When a Cl atom (bonded to Si, and to Al of the surface; one of 2 alike) of intact adsorbed SiHCl3 on bare Al(111) (coverage 0.91 per nm²) is calculated with PBEsol ΔSCF on r²SCAN+rVV10 geometries (remark: not checked against measurements; partly dissociated, with a bond stretched by over 18%; at best metastable, as a reacted form is lower), the ΔBE(Cl 2p3/2) vs. Cl bonded to Si in SiHCl$_{3}$(g) (adsorbate-free surface work function Φ added) is -3.70 eV.
We ran r2SCAN on the recoil ejection of Nb from the surface of bare NbN(100) surface (Nb bonded to 5 N atoms of the slab and 0.35 Å lower than the highest atom, initial velocity along the outward normal, 0.78 nm² supercell, T = 0 K) and found that its mean Nb–N anchoring bond length, pre-kick is 2.21 Å, its Bader charge on the kicked Nb atom before the kick is 1.71 e and its average Bader charge on the bonded N neighbours prior to recoil is -1.67 e.
We ran r2SCAN on crystalline InGaZnO$_{4}$ (R3m) containing 4.9×10²⁰ cm⁻³ of substitutional Zr on 4% of the Zn positions (layered Ga/Zn ordering, periodically repeated neutral impurities, r2SCAN lattice of the pure host crystal, spin-orbit coupling not included) (remark: not checked against measurements) and found that its Fermi energy referenced to the CBM (RBA, dopant-free host, same electron density) is 1.135 eV and its D(E$_{F}$) for rigid bands of the pure host at matched electron density is 1.7e+21 per eV per cm³.
We ran r²SCAN molecular dynamics on the recoil ejection of CuH from the surface of pristine Cu(111) after an uptake of 6.1 H atoms nm⁻² (5.365 eV outward recoil normal to the surface applied to all of CuH including shared ligands, one trajectory, 9 Cu-Cu, 1 Cu-H, 2 H-Cu bonds to the surface, Cu 0.94 Å below the highest atom, A = 0.66 nm², T = 0 K, fragment tracked as kicked atoms plus retained ligands, lost pieces excluded) and found that its maximum backward pull on the departing fragment is 2.21 eV/Å and its Δz at F$_{max}$ for the departing fragment is 1.94 Å.
When the point defect Ag$_{i}$ in MgZnSe$_{2}$ in P$\bar{4}$m2, no. 115 (alloy with an ordered atomic arrangement) is calculated with HSE06 + a hydrogenic model with r²SCAN's band mass (remark: a lower state may be missing; not converged with the cell's size; less sure for a partly filled d or f shell; the host's gap may be too narrow; this method missed its lab check), the E(0/+1) - E$_{VBM}$ is 2.90 eV and the E$_{CBM}$ - E(0/+1) is 0.04 eV.
We ran r²SCAN+rVV10 on rescaled rev-vdW-DF2 geometries on Cl out-diffusion at Si-terminated NbSi$_{2}$(10$\bar{1}$2) (1.0 Cl/nm², subsurface (≤ 2.15 Å deep) → surface, most stable site of each) (remark: not checked against measurements; a host atom moved far off its site; metastable, as a structure with a displaced host atom lies over 1 eV lower; a lower route may have been missed; not the effective barrier, as the route passes a lower minimum that would trap the atom) and found that its transition-state energy relative to the initial state, excluding zero-point energy is 0.16 eV.
We ran PBEsol on r²SCAN+rVV10 geometries on Fe in place of Zn at the 180° domain wall on (21-30) in wurtzite ZnO (an IDB* with a kink every 2½ cells, whose step moves those kinks, charge +1, one defect per 89 Å² of wall) (remark: not checked against measurements; uncorrected for its images' field, which can attract the wall) and found that its E$_{bind}$ (defect–wall, positive when attractive) is 0.080 eV and its absolute difference in defect energy between the two domains is 0.001 eV.
When an O atom (bonded to 3 In and 1 Zn; 2.61 Å from the defect) at interstitial H (charge -1; as H on metal; nearest metals Zn at 1.7 Å, Zn at 1.8 Å, Zn at 1.9 Å, Ga at 3.5 Å and In at 3.5 Å) in amorphous oxide with a metal composition of In:Ga:Zn = 2:1:3 is calculated with LAK on r²SCAN geometries (remark: such values missed their lab check; a learned potential made the glass; usually not the lowest form at this charge; includes a lasting rearrangement of the glass), the electric quadrupole coupling constant C_Q of the O-17 nucleus is 1.60 MHz.
When the point defect Cd$_{C}$ in Si$_{2}$CN$_{4}$ (silicon carbodiimide nitride) in Aea2, no. 41 (μ_Cd = -0.08 eV and μ_C = 0 eV, referenced to the elements) is calculated with r²SCAN with HSE06 band edges (remark: the host itself is unstable; the chemical potentials are unsure; not converged with the cell's size; an unsure finite-size correction; not checked against measurements), the defect formation energy of the +4 charge state for E$_{F}$ at the valence band edge is -0.09 eV and the defect formation energy of the +3 charge state for E$_{F}$ at the valence band edge is -0.13 eV.
When the TiN/o-Hf$_{0.5}$Zr$_{0.5}$O$_{2}$/TiN stack in short circuit ((001)-oriented Pca2_1 film, Ti-terminated (111) electrodes) (8 cation planes thick, ordered alloy, rock-salt TiN strained to fit the film, abrupt single-domain model, polarization counted from cubic fluorite, with V in place of all the outermost cations and 1/2 O added for each outermost cation at its top interface, polarized toward the top interface) is calculated with r²SCAN+rVV10 (remark: not checked against measurements), the polarisation along the film normal at mid-thickness as a proportion of its bulk value is 114 %.
We ran r²SCAN+rVV10//rev-vdW-DF2 on the reaction dmbd* → CH3C(CH)C(CH2)CH3* + H* on Al/Ru-terminated RuAl(110) (dmbd: 2,3-dimethylbutadiene) (remark: the same calculation in rev-vdW-DF2 missed its lab check; the slab's lower magnetic state isn't used) and found that its activation energy (E$_{a}$) relative to the adsorbed reactant state is 0.27 eV and its apparent activation energy relative to the gas-phase reactant is -2.18 eV.
When the band of the antisymmetric Hf-N stretch of N bonded to two C and Hf (mixed with the skeletal bend at N bonded to two C and Hf; rock of CH3 bonded to N; one mode per cell) at the reacting site after the step O-H* + Hf(NMe2)4 → O-Hf(NMe2)3* + HNMe2 on 4H-SiC(0001), with one OH on each top Si atom (1.0 nm² cell) is calculated with r²SCAN+rVV10 (remark: not checked against measurements; an idealized termination; the product may have lower forms; less sure, as it couples to atoms that were held), the infrared intensity per cell for polarization perpendicular to the surface is 2.9 km/mol.
When the gas-phase dissociative electron attachment e⁻ + VCp(OH) → VCp⁻ + OH is calculated with B2GP-PLYP-D3(BJ)//ωB97X-D3(BJ) (remark: not checked against measurements; a ground state's spin is unsure), the thermodynamic threshold energy at 0 K is 5.08 eV.
When the point defect Er$_{Al}$ in ScAl$_{7}$N$_{8}$ in Cm, no. 8 (ordered alloy, Wyckoff position 2a, coordinated by 4 N at an average distance of 1.91 Å) is calculated with r2SCAN (remark: this charge state isn't settled), the d$_{min}$(Er–N), q = +1 is 2.14 Å and the erbium displacement from the lattice site in the +1 charge state is 0.14 Å.
When the reaction O-Hf(C5H5)(NMe2)2* + H2O → O-Hf(C5H5)(NMe2)(OH)* + HNMe2 (co-reactant's ligand exchange; following O-H* + HfCp(NMe2)3 → O-Hf(C5H5)(NMe2)2* + HNMe2; the grafted Hf is bonded to two O of the surface) on amorphous InGaZnO4 with 6.9 OH per nm² (1.16 nm² cell) is calculated with RPBE//r²SCAN+rVV10 (remark: r2SCAN+rVV10 missed its lab check on barriers; a higher saddle may lie on the way; a lower path may exist; one patch of a glass that a learned potential made; the saddle may be that of another motion), the surface reaction barrier from the adsorbed reactant, E$_{act}$ is 0.40 eV, the ΔE‡ measured from the infinitely separated reactants is 0.12 eV and the reverse barrier from the adsorbed products is 0.68 eV.
When aqueous H$_{2}$O$_{2}$/F⁻ oxidation of the Ge-Si bond in a GeH(SiH$_{3}$)(OH)-SiH$_{3}$ cluster representing SiGe (3 additional explicit water molecules, 1 M preassociated etchant, stepwise oxidation) is calculated with PBE0-D3(BJ)/SMD//B3LYP-D4 (remark: this method missed its lab check), the product-complex free energy at 25 °C, referenced to the free reactants is -409.0 kJ mol⁻¹.
When an O atom (of a hydroxyl; neighbours Ga at 1.87 Å (which has 4 O), In at 2.16 Å (5 O); H at 0.996 Å; 1.0 Å from the defect) at interstitial H (charge +1; as a hydroxyl; nearest metals Ga at 2.3 Å, Ga at 2.5 Å, In at 2.7 Å, In at 2.8 Å and Ga at 3.3 Å) in amorphous In-Ga-O with In:Ga = 1:1 (convolved with a 1 eV broadening function, energies calibrated on the observed peak of ZnO) is calculated with r²SCAN with a full core hole (remark: such values missed their lab check; a learned potential made the glass; includes a lasting rearrangement of the glass), the leading-edge position of the O K-edge XAS at σ$_{abs}$ = 0.25 Mb is 533.48 eV, the centroid energy of the O K-edge absorption spectrum between 528 and 548 eV is 539.63 eV, the position of the 1st of 2 absorption peaks at the O K edge is 540.1 eV and the O K-edge XAS peak position (peak 2 of 2) is 544.6 eV.
We ran rev-vdW-DF2//r²SCAN+rVV10 on the ligand transfer F* + GeCl4 → Cl* + GeFCl3, which hands Cl to a top Ga atom (originally bonded to 5 F) on GaF$_{3}$(01$\bar{1}$2) (5-fold-coordinated site) (surface area of 2.01 nm² per cell) (remark: not checked against measurements; the ligand ends on another atom) and found that its reaction energy at infinite separation of both reactants and products is -0.12 eV and its E$_{des}$ of the gaseous product is 0.36 eV.
When an N atom (in a molecule with no bond to the surface; bonded to 2 H and C; accepting an H bond from O, donating an H bond to O) of intact adsorbed MeNH2 on α-cristobalite SiO$_{2}$(101) surface with 4.9 single silanol groups per nm² (surface coverage 0.61 nm⁻²) is calculated with PBEsol ΔSCF on r²SCAN+rVV10 geometries (remark: not checked against measurements), the core-level N 1s binding-energy shift (relative to N bonded to 2 H and C in gaseous MeNH2) is 0.44 eV.
We ran HSE06 on the point defect Ti$_{Hf}$ in HfZrO$_{4}$ (hafnium zirconate) in Pc, no. 7 (M$_{tot}$ = 2 μ_B at q = +2, M$_{tot}$ = 1 μ_B at q = +1) (remark: the same atoms are lower as another defect; the host also self-traps holes; such energies were too low in their lab check) and found that its vertical optical transition energy for hole ionization at q = +2 is 1.74 eV.
We ran r²SCAN on HSE06 geometries on Sn on As's site in zinc-blende GaAs in F-43m (charge 0, spin 1/2, about C1 symmetry, nucleus: As with 4 Ga at 2.45 to 2.47 Å, 3.99 Å from the atom with the most spin) (remark: probably depends on the cell's size; sensitive to the k-mesh) and found that its ∫(ρ↑ − ρ↓) dV over the atom's Voronoi cell is 0.042 electrons.
We ran rev-vdW-DF2 on r²SCAN+rVV10 geometries on single Pb atom on free-standing ML h-BN with an N-rich 5-7 tilt grain boundary (N-N bonds, misorientation 21.8°) (remark: not checked against measurements) and found that its top-to-bottom penetration barrier (E$_{b}$) from the as-landed adsorbed state is 5.15 eV and its activation energy for passing through the sheet from below, starting from the landing site is 5.16 eV.
We ran r2SCAN on a Ga atom (bonded to 4 O; 3.95 Å from the defect) at an O vacancy holding one H (charge -1; as H on metal; the missing O was bonded to 1 In, 1 Ga and 1 Zn; nearest metals In at 1.8 Å, Zn at 2.1 Å, Ga at 2.3 Å, In at 3.2 Å and In at 3.3 Å) in amorphous In-Ga-Zn oxide (In:Ga:Zn = 2:3:1) (remark: not checked against measurements; a learned potential made the glass; it may ionize in a larger cell; metals trap two of the electrons, and in HSE06 such forms are almost never as stable as charge +1; includes a lasting rearrangement of the glass; without the cell's charged background, about 0.2 eV higher per unit of positive charge; with the core hole its sign may differ) and found that its Ga 1s binding energy shift in the initial-state approximation, relative to the Ga mean in the pristine film is 0.23 eV and its initial-state gallium 1s core-electron binding energy minus that of the same atom without the defect is -0.08 eV.
We ran HSE06-D3//r²SCAN+rVV10 on adsorption structure of ClF$_{3}$ on bare, non-hydroxylated m-HfO$_{2}$(001) (coverage 0.95 per nm², reacted: split into FCl (on O) and 2 × F (on Hf), 2 Cl-F bonds opened) (remark: not checked against measurements; the surface is metastable, as it has a lower form) and found that its reactive adsorption energy relative to the gas-phase molecule (negative = exothermic) is -5.40 eV.